DFT results

| Compound | System | Functional | Remark | Result |
|---|---|---|---|---|
| SiHCl3* → SiHCl2* + Cl* on Ta-precovered, Si-terminated TaSi2(10-12) (17.7 Ta/nm²) | slab cell with a surface area of 1.53 nm² | harmonic transition-state theory on r2SCAN+rVV10//rev-vdW-DF2 | the same calculation in rev-vdW-DF2 missed its lab check on clean surfaces' barriers; the layer has a lower arrangement that the search missed; the saddle is mainly another motion than the bond's breaking; further bonds break past the saddle | log10 of the reactive sticking probability at 300 °C 0.0 |
| reaction Rh(Me-amd)(CO)2* → Rh(Me-amd)(CO)* + CO* on Rh(111) precovered with 10.2 Si per nm² | 1.57 nm² cell, Me-amd: N,N'-dimethylacetamidinate | harmonic transition-state theory on r2SCAN+rVV10//rev-vdW-DF2 | the same calculation in rev-vdW-DF2 missed its lab check on clean surfaces' barriers; the barrier may be too high, as the path starts above the reactants' lowest state; the slab's lower magnetic state isn't used; may be too fast, as any rise to the separated fragments isn't counted | log10 of the reactive sticking probability at 300 °C 0.0 |
| Br transfer to the surface (WBr5* → WBr4* + Br*) on the Si-terminated (112) slab of tetragonal WSi2 with a preadsorbed I layer of 5.6 atoms nm⁻² | slab cell with a surface area of 1.24 nm² | harmonic transition-state theory on optB88-vdW//rev-vdW-DF2 | the same calculation in rev-vdW-DF2 missed its lab check on clean surfaces' barriers; the layer has a lower arrangement that the search missed; the surface itself rearranges; the layer rearranges into a higher form than its reference, and a lower one may exist; may include a further rebuilding of the surface; any barrier to entering the layer is left out; may be too fast, as any rise to the separated fragments isn't counted | log10(sr) at 300 °C, with sr the reactive sticking coefficient without blocking by the layer -3.1 |
| reaction Ru(Me-amd)2(CO)2* → Ru(Me-amd)2(CO)* + CO* on Al-terminated RuAl(100) precovered with 1.9 Me-amd per nm² | 1.61 nm² cell, Me-amd: N,N'-dimethylacetamidinate | harmonic transition-state theory on optB88-vdW//rev-vdW-DF2 | the same calculation in rev-vdW-DF2 missed its lab check on clean surfaces' barriers; any barrier to entering the layer is left out; DFT didn't follow the whole path; may be too fast, as any rise to the separated fragments isn't counted | log10(sr) at 300 °C, with sr the reactive sticking coefficient without blocking by the layer 0.0 |